r²SCAN-D4//ωB97X-D3(BJ) predicts that the gas-phase dissociative electron attachment e⁻ + Te(tBu)Cl → Te(tBu) + Cl⁻ (remark: not checked against measurements) has a thermochemical threshold Eth(0 K) of -0.83 eV. CCSD(T)//ωB97X-D3(BJ) gives the gas-phase ion-pair formation e⁻ + Zr(NMe2)(OH)2 → Zr(OH)2⁻ + NMe2⁺ (rearranged) + e⁻ (remark: not checked against measurements) a thermochemical threshold Eth(0 K) of 9.18 eV. CCSD(T)//ωB97X-D3(BJ) gives the gas-phase dissociative electron attachment e⁻ + SnCl2(OMe2) → SnCl(OMe2) + Cl⁻ (remark: not checked against measurements) a thermochemical threshold Eth(0 K) of 0.59 eV. B2GP-PLYP-D3(BJ)//ωB97X-D3(BJ) predicts that the gas-phase dissociative electron attachment e⁻ + SnH3(hmds) → SnH2(hmds) + H⁻ (hmds: bis(trimethylsilyl)amido) (remark: not checked against measurements) has a thermochemical threshold Eth(0 K) of 2.54 eV. PBE0-D3(BJ)//ωB97X-D3(BJ) gives the gas-phase dissociative ionization e⁻ + Zr(NMe2)3(SMe) → Zr(NMe2)3 + SMe⁺ (rearranged) + 2 e⁻ (remark: not checked against measurements) a thermochemical threshold Eth(0 K) of 11.78 eV. PBE0-D3(BJ)//ωB97X-D3(BJ) predicts that the gas-phase dissociative electron attachment e⁻ + PtMe3(NH2) → PtMe2(NH2) + CH3⁻ (remark: not checked against measurements) has a thermochemical threshold Eth(0 K) of 2.00 eV. CCSD(T)//ωB97X-D3(BJ) gives the gas-phase ion-pair formation e⁻ + SiF3(StBu) → SiF2(StBu)⁺ + F⁻ + e⁻ (remark: not checked against measurements) a thermochemical threshold Eth(0 K) of 10.73 eV. PBE0-D3(BJ)//ωB97X-D3(BJ) predicts that dissociative attachment of a free electron to gas-phase Nb(tBu)Cl₄, producing NbCl₄ and the t-butyl anion (remark: not checked against measurements) has a thermochemical threshold Eth(0 K) of 1.34 eV. CCSD(T)//ωB97X-D3(BJ) predicts that the gas-phase dissociative electron attachment e⁻ + MgCp(iPr) → Mg(iPr)⁻ + Cp (remark: not checked against measurements) has a thermochemical threshold Eth(0 K) of 2.70 eV. r²SCAN-D4//ωB97X-D3(BJ) predicts that the gas-phase dissociative electron attachment e⁻ + Se(NH2)(NHtBu) → Se(NH2)⁻ + NHtBu (remark: not checked against measurements) has a thermochemical threshold Eth(0 K) of 0.71 eV. ωB97M-V//ωB97X-D3(BJ) predicts that the gas-phase dissociative electron attachment e⁻ + BMe2(CH2SiMe3) → BMe(CH2SiMe3) + CH3⁻ (remark: not checked against measurements) has a thermochemical threshold Eth(0 K) of 4.43 eV. r²SCAN-D4//ωB97X-D3(BJ) gives the gas-phase dissociative electron attachment e⁻ + SeH(NEt2) → Se(NEt2)⁻ + H (remark: not checked against measurements) a thermochemical threshold Eth(0 K) of 1.20 eV. PBE0-D3(BJ)//ωB97X-D3(BJ) gives the gas-phase dissociative ionization e⁻ + MgCp(NEt2) → Mg(NEt2) + Cp⁺ + 2 e⁻ (remark: not checked against measurements) a thermochemical threshold Eth(0 K) of 11.75 eV. CCSD(T)//ωB97X-D3(BJ) gives the gas-phase dissociative electron attachment e⁻ + ZrF4(NCMe) → ZrF3(NCMe) + F⁻ (NCMe: acetonitrile) (remark: not checked against measurements) a thermochemical threshold Eth(0 K) of 3.12 eV. ωB97M-V//ωB97X-D3(BJ) predicts that the gas-phase dissociative ionization e⁻ + PMe2(NiPr2) → PMe2 + NiPr2⁺ (rearranged) + 2 e⁻ (remark: not checked against measurements) has a thermochemical threshold Eth(0 K) of 7.57 eV. B2GP-PLYP-D3(BJ)//ωB97X-D3(BJ) gives the gas-phase dissociative electron attachment e⁻ + MnCp(CO)2(PF3) → MnCp(CO)2⁻ + PF3 (remark: not checked against measurements; the double hybrid and the other functionals disagree; spin-contaminated) a thermochemical threshold Eth(0 K) of 2.37 eV. B2GP-PLYP-D3(BJ)//ωB97X-D3(BJ) gives the gas-phase dissociative electron attachment e⁻ + Pt(MeCp)HMe2 → Pt(MeCp)HMe⁻ + CH3 (remark: not checked against measurements) a thermochemical threshold Eth(0 K) of 0.79 eV. B2GP-PLYP-D3(BJ)//ωB97X-D3(BJ) predicts that the Cl-loss channel forming Nb(CF₃)Cl₃⁻ in DEA to gaseous Nb(CF₃)Cl₄ (remark: not checked against measurements) has a thermochemical threshold Eth(0 K) of 0.38 eV. PBE0-D3(BJ)//ωB97X-D3(BJ) predicts that the gas-phase dissociative ionization e⁻ + Sn(OEt)4 → Sn(OEt)3⁺ + OEt + 2 e⁻ (remark: not checked against measurements; a structure keeps a stray imaginary mode) has a thermochemical threshold Eth(0 K) of 10.15 eV. B2GP-PLYP-D3(BJ)//ωB97X-D3(BJ) gives the gas-phase dissociative ionization e⁻ + Ti(OMe)4(SMe2) → Ti(OMe)4⁺ + Me2S + 2 e⁻ (remark: not checked against measurements) a thermochemical threshold Eth(0 K) of 9.21 eV. B2GP-PLYP-D3(BJ)//ωB97X-D3(BJ) predicts that the gas-phase dissociative electron attachment e⁻ + SbCl3(OMe2) → SbCl2(OMe2)⁻ (as loosely held pieces) + Cl (remark: not checked against measurements; a ground state's spin is unsure) has a thermochemical threshold Eth(0 K) of 1.62 eV. PBE0-D3(BJ)//ωB97X-D3(BJ) gives the gas-phase dissociative ionization e⁻ + MgCp2(OH2) → MgCp2 + H2O⁺ + 2 e⁻ (remark: not checked against measurements) a thermochemical threshold Eth(0 K) of 12.62 eV. PBE0-D3(BJ)//ωB97X-D3(BJ) gives the gas-phase dissociative ionization e⁻ + PH2(NMe2) → PH2 + NMe2⁺ (rearranged) + 2 e⁻ (remark: not checked against measurements) a thermochemical threshold Eth(0 K) of 8.55 eV. r²SCAN-D4//ωB97X-D3(BJ) gives the gas-phase dissociative electron attachment e⁻ + Zr(NMe2)3(O2CH) → Zr(NMe2)3 + O2CH⁻ (remark: not checked against measurements) a thermochemical threshold Eth(0 K) of 2.13 eV. CCSD(T)//ωB97X-D3(BJ) predicts that the gas-phase dissociative ionization e⁻ + ZrCl4(C2H4) → ZrCl3(C2H4)⁺ + Cl + 2 e⁻ (remark: not checked against measurements) has a thermochemical threshold Eth(0 K) of 11.21 eV. PBE0-D3(BJ)//ωB97X-D3(BJ) predicts that the gas-phase dissociative ionization e⁻ + Fe(acac)3 → Fe(acac)2 + acac⁺ (rearranged) + 2 e⁻ (acac: acetylacetonato) (remark: not checked against measurements) has a thermochemical threshold Eth(0 K) of 10.45 eV. ωB97M-V//ωB97X-D3(BJ) gives the gas-phase ion-pair formation e⁻ + Hf(NMe2)3(O2CH) → Hf(NMe2)2(O2CH)⁺ + NMe2⁻ + e⁻ (remark: not checked against measurements) a thermochemical threshold Eth(0 K) of 8.80 eV. r²SCAN-D4//ωB97X-D3(BJ) predicts that the gas-phase dissociative ionization e⁻ + PH(NEt2)2 → P(NEt2)2 + H⁺ + 2 e⁻ (remark: not checked against measurements) has a thermochemical threshold Eth(0 K) of 16.62 eV. PBE0-D3(BJ)//ωB97X-D3(BJ) predicts that the gas-phase dissociative ionization e⁻ + LaCp2(SH) → LaCp2 + SH⁺ + 2 e⁻ (remark: not checked against measurements) has a thermochemical threshold Eth(0 K) of 14.33 eV. ωB97M-V//ωB97X-D3(BJ) gives the gas-phase dissociative electron attachment e⁻ + BMe2(acac) → BMe(acac) + CH3⁻ (acac: acetylacetonato) (remark: not checked against measurements) a thermochemical threshold Eth(0 K) of 2.25 eV. ωB97M-V//ωB97X-D3(BJ) gives the gas-phase dissociative electron attachment e⁻ + Cr(CO)5(CNMe) → Cr(CO)5⁻ + CNMe (CNMe: methyl isocyanide) (remark: not checked against measurements) a thermochemical threshold Eth(0 K) of -0.08 eV. B2GP-PLYP-D3(BJ)//ωB97X-D3(BJ) predicts that the gas-phase dissociative ionization e⁻ + VCpF → VF⁺ + Cp + 2 e⁻ (remark: not checked against measurements) has a thermochemical threshold Eth(0 K) of 11.96 eV.